bcc Mo Σ5 (210)[001] symmetrical tilt grain boundary with F impurity (one impurity atom per 0.89 nm²) was studied in GGA-PBEsol (remark: only its sign in r2SCAN was checked against measurements), where its Rice-Wang strengthening energy per solute atom (positive = strengthening, negative = embrittling), solute left at its as-cleaved site equals -2.59 eV.
Within r²SCAN, In at the Σ5 (310)[001] symmetric tilt grain boundary in fcc Cu (one solute atom per 0.81 nm²) (remark: only its sign was checked against measurements) is found to have a Rice-Wang strengthening energy per solute atom (positive = strengthening, negative = embrittling), solute left at its as-cleaved site of -0.14 eV and a change in ideal work of separation per area, solute remaining where cleavage leaves it of -0.03 J/m^2.
Within RPBE, B segregated to the coincidence interface between Rh(111) and N-terminated wurtzite AlN(000-1) (solute coverage 1 atom per 0.75 nm², 4:3 coincidence cell, 30° rotation, AlN strained -0.1% and -0.1%) (remark: the same calculation in r2SCAN missed its lab check; an idealized interface, with no sites tried inside the AlN) is found to have a Rice-Wang change in work of separation per solute atom, solute on the Rh fracture surface (negative if embrittling) of 0.11 eV.
H solute at the (11-22)[1-100] symmetrical tilt grain boundary in hcp Ru (one impurity atom per 0.95 nm²) was studied in RPBE (remark: only its sign in r2SCAN was checked against measurements), where its Rice-Wang change in work of separation per solute atom, solute at its most stable site on either fracture surface (negative if embrittling) equals -0.84 eV.
Cl at the Ir(111)/TiN(001) coincidence interface (solute coverage 1 atom per 1.02 nm², 16:11 coincidence cell, 4.3° rotation, TiN strained 3.6% and 0.3%) was studied in RPBE (remark: the same calculation in r2SCAN missed its lab check; an idealized interface, with no sites tried inside the TiN), where its change in Griffith work of interfacial separation per solute atom (Rice-Wang, negative if embrittling), solute on the TiN fracture surface equals -4.51 eV.
Al at the Rh(111)/bcc Ta(110) coincidence interface (1 solute per 0.75 nm², 6:5 surface unit cell match, twist angle 19.5°, Ta strain -0.4% and -2.4%) was studied in r²SCAN (remark: this method missed its lab check; an idealized interface, with no sites tried inside the Ta; the host has moments that may be an artifact; the conductor would break within itself first), where its Rice-Wang change in work of separation per solute atom, solute on the Ta fracture surface (negative if embrittling) equals 1.91 eV and its areal change in interface separation energy caused by the solute, solute left on the Ta surface equals 0.41 J/m^2.
Ag at the coincidence interface of Cu(111) with Ta-terminated trigonal Ta2N(0001) (one solute atom per 0.72 nm², matched at 13:9 surface cells, rotated by 13.9°, Ta2N strained by -1.2% and -1.2%) was studied in r²SCAN (remark: this method missed its lab check; an idealized interface, with no sites tried inside the Ta2N; the conductor would break within itself first), where its Rice-Wang change in work of separation per solute atom, solute on the Cu fracture surface (negative if embrittling) equals -0.45 eV and its areal change in interface separation energy caused by the solute, solute left on the Cu surface equals -0.10 J/m^2.
Within r²SCAN, Ni-substituting Si at the [001] symmetric tilt Σ5 (310) grain boundary in CsCl-type NiAl (one impurity atom per 0.78 nm²) (remark: not checked against measurements; the host has moments that may be an artifact) is found to have a Rice-Wang change in work of separation per solute atom, solute at its most stable site on either fracture surface (negative if embrittling) of -1.17 eV, a Δ(2γ_int), solute at its most stable site on either fracture surface of -0.24 J/m^2 and a surface binding energy of the solute with respect to a substitutional site in bulk NiAl, most stable site on either fracture surface, negative for binding of -2.74 eV.
Within GGA-PBEsol, interstitial C atom at the (101) twin interface of TiSi2 (C54) (A = 0.80 nm² per solute, unit cell set with c > b > a) (remark: not checked against measurements) is found to have a Rice-Wang change in work of separation per solute atom, solute at its most stable site on either fracture surface (negative if embrittling) of -1.26 eV.
interstitial nitrogen at the commensurate interface between Ru(0001) and silicon-terminated CoSi2(111) (1 solute per 0.86 nm², 7:13 surface unit cell match, twist angle 5.2°, Ru strain 2% and 2%) was studied in r²SCAN (remark: this method missed its lab check; an idealized interface, with no sites tried inside the Ru; the conductor would break within itself first), where its change in Griffith work of interfacial separation per solute atom (Rice-Wang, negative if embrittling), solute on the CoSi2 fracture surface equals -0.31 eV and its ΔW_sep/A, solute on the CoSi2 fracture surface equals -0.06 J/m^2.
Within r²SCAN, P segregated at the Σ5 (210)[001] symmetric tilt grain boundary in fcc Ir (one impurity atom per 0.83 nm²) (remark: only its sign was checked against measurements; the fracture surfaces are metastable) is found to have a Rice-Wang strengthening energy per solute atom (positive = strengthening, negative = embrittling), solute left at its as-cleaved site of -1.51 eV and a change in ideal work of separation per area, solute remaining where cleavage leaves it of -0.29 J/m^2.
Within RPBE, Mn at the coincidence interface of Cu(111) with N-terminated TiN(111) (one solute atom per 0.66 nm², matched at 4:3 surface cells, rotated by 30°, TiN strained by -2.4% and -2.4%) (remark: the same calculation in r2SCAN missed its lab check; an idealized interface, with no sites tried inside the TiN) is found to have a Rice-Wang change in work of separation per solute atom, solute on the Cu fracture surface (negative if embrittling) of 0.84 eV.
Mg segregant at the Ti-terminated Rh(111)/TiN(111) coincidence interface (solute coverage 1 atom per 1.00 nm², 16:13 coincidence cell, 13.9° rotation, TiN strained -0.4% and -0.4%) was studied in r²SCAN (remark: this method missed its lab check; an idealized interface, with no sites tried inside the TiN; the conductor would break within itself first), where its change in Griffith work of interfacial separation per solute atom (Rice-Wang, negative if embrittling), solute on the TiN fracture surface equals 0.70 eV and its ΔW_sep/A, solute on the TiN fracture surface equals 0.11 J/m^2.
interstitial O at the coherent interface of C54 TiSi2(001) with O-terminated α-quartz SiO2(0001) (1 solute per 0.59 nm², 1:1 surface-cell coincidence, twist 0.1°, SiO2 strain -2.9% and -3.4%, axes set so that a < b < c) was studied in GGA-PBEsol (remark: the same calculation in r2SCAN missed its lab check; an idealized interface, with no sites tried inside the SiO2; the fracture surfaces are metastable; the conductor would break within itself first; the bare oxygen-rich face may have a lower form), where its change in Griffith work of interfacial separation per solute atom (Rice-Wang, negative if embrittling), solute on the TiSi2 fracture surface equals -1.08 eV.
Within GGA-PBEsol, niobium segregated at the Mo(001)∥TiN(001) coincidence interface (solute coverage 1 atom per 0.79 nm², 8:9 coincidence cell, 45° rotation, TiN strained -0.7% and -0.7%) (remark: the same calculation in r2SCAN missed its lab check; an idealized interface, with no sites tried inside the TiN) is found to have a change in Griffith work of interfacial separation per solute atom (Rice-Wang, negative if embrittling), solute on the TiN fracture surface of 4.82 eV.
silicon segregated at the W(001)∥TiN(001) coincidence interface (solute coverage 1 atom per 0.80 nm², 8:9 coincidence cell, 45° rotation, TiN strained -0.2% and -0.2%) was studied in RPBE (remark: the same calculation in r2SCAN missed its lab check; an idealized interface, with no sites tried inside the TiN), where its Rice-Wang change in work of separation per solute atom, solute on the W fracture surface (negative if embrittling) equals -0.95 eV.
Within r²SCAN, In at the coincidence interface of Cu(111) with bcc Ta(110) (one solute atom per 0.78 nm², matched at 14:10 surface cells, rotated by 10.2°, Ta strained by 3.1% and -2.7%) (remark: this method missed its lab check; an idealized interface, with no sites tried inside the Ta; the conductor would break within itself first) is found to have a Rice-Wang change in work of separation per solute atom, solute on the Cu fracture surface (negative if embrittling) of -0.91 eV and an areal change in interface separation energy caused by the solute, solute left on the Cu surface of -0.19 J/m^2.
nitrogen segregated at the Ir(111)∥Ti(0001) coincidence interface (1 solute per 1.02 nm², 16:13 surface unit cell match, twist angle 13.9°, Ti strain 2.7% and 2.7%) was studied in RPBE (remark: the same calculation in r2SCAN missed its lab check; an idealized interface, with no sites tried inside the Ti; the interface's composition is only metastable; a lower structure may exist; the conductor would break within itself first), where its Rice-Wang change in work of separation per solute atom, solute on the Ti fracture surface (negative if embrittling) equals -1.05 eV.
Within r²SCAN, S replacing Al at the (211) twin in θ CuAl2 (one impurity atom per 0.74 nm²) (remark: not checked against measurements) is found to have a Rice-Wang change in work of separation per solute atom, solute at its most stable site on either fracture surface (negative if embrittling) of -1.77 eV, a Δ(2γ_int), solute at its most stable site on either fracture surface of -0.38 J/m^2 and a surface binding energy of the solute with respect to a substitutional site in bulk CuAl2, most stable site on either fracture surface, negative for binding of -2.14 eV.
Within GGA-PBEsol, H solute atom in the Σ7 (321)/[-111] symmetric tilt GB in face-centred cubic Rh (one impurity atom per 0.81 nm²) (remark: only its sign in r2SCAN was checked against measurements) is found to have a Rice-Wang change in work of separation per solute atom, solute at its most stable site on either fracture surface (negative if embrittling) of -0.60 eV.
Si at the coincidence interface of Mo(110) with O-terminated α-quartz SiO2(0001) (one solute atom per 1.19 nm², matched at 17:6 surface cells, rotated by 4.7°, SiO2 strained by -0.9% and -4.3%) was studied in r²SCAN (remark: this method missed its lab check; an idealized interface, with no sites tried inside the SiO2; the partner has distorted; the conductor would break within itself first; the fracture surfaces are metastable; the bare oxygen-rich face may have a lower form), where its Rice-Wang change in work of separation per solute atom, solute on the Mo fracture surface (negative if embrittling) equals -0.77 eV and its areal change in interface separation energy caused by the solute, solute left on the Mo surface equals -0.10 J/m^2.
Within r²SCAN, P_Ru at the Σ3 (112)[1-10] STGB in CsCl-type RuAl (one impurity atom per 0.87 nm²) (remark: not checked against measurements; the host has moments that may be an artifact) is found to have a Rice-Wang change in work of separation per solute atom, solute at its most stable site on either fracture surface (negative if embrittling) of -3.27 eV, a Δ(2γ_int), solute at its most stable site on either fracture surface of -0.60 J/m^2 and a surface binding energy of the solute with respect to a substitutional site in bulk RuAl, most stable site on either fracture surface, negative for binding of -4.30 eV.
P substituting for Ir at the metastable form of the coincidence interface of IrAl(110) with O-terminated α-quartz SiO2(0001) (solute coverage 1 atom per 1.27 nm², 10:6 coincidence cell, 0° rotation, SiO2 strained 1.4% and -0.6%) was studied in RPBE (remark: the same calculation in r2SCAN missed its lab check; an idealized interface, with no sites tried inside the SiO2; the partner has distorted; the clean interface may be only metastable; the conductor would break within itself first; the fracture surfaces are metastable; the bare oxygen-rich face may have a lower form), where its change in Griffith work of interfacial separation per solute atom (Rice-Wang, negative if embrittling), solute on the IrAl fracture surface equals 0.23 eV.
Within rev-vdW-DF2, nitrogen at the coincidence interface joining Ir(111) to a graphene bilayer (one solute per 0.83 nm² of interface, 13:16 surface-cell match, rotation angle 13.9°, graphene under -0.5% and -0.5% in-plane strain) (remark: the same calculation in r2SCAN missed its lab check; an idealized interface, with no sites tried inside the graphene) is found to have a Rice-Wang change in work of separation per solute atom, solute on the Ir fracture surface (negative if embrittling) of -0.14 eV.